DFT results

DFT-r2SCAN gives orthorhombic TaNbC in Pnma a G of 141 GPa, an E of 358 GPa, a Poisson ratio (ν) of 0.27, a volumetric mass density of 11.4 g/cm^3, a modulus of hydrostatic compression of 255 GPa and an elastic anisotropy index Aᵁ of 0.20.
DFT-r2SCAN gives rhombohedral Sc4Pt2ZnGa in R-3m a G of 48.5 GPa, an E of 128 GPa, a Poisson ratio (ν) of 0.32, a volumetric mass density of 8.10 g/cm^3, a modulus of hydrostatic compression of 116 GPa and an elastic anisotropy index Aᵁ of 0.43.